First-principles data

* amorphous InGaZnO4 (cooled at 3 K/ps), O atom (bonded to 2 Ga and 1 Zn; 2.84 Å from the defect) at an O vacancy holding one H (charge +1; as H on metal; the missing O was bonded to 1 In, 1 Ga and 2 Zn; nearest metals Ga at 1.9 Å, Zn at 2.1 Å, Zn at 2.5 Å, In at 2.6 Å and Ga at 3.5 Å): HSE06 on r²SCAN geometries (remark: such values missed their lab check; a learned potential made the glass) oxygen-17 quadrupolar coupling C_Q 4.31 MHz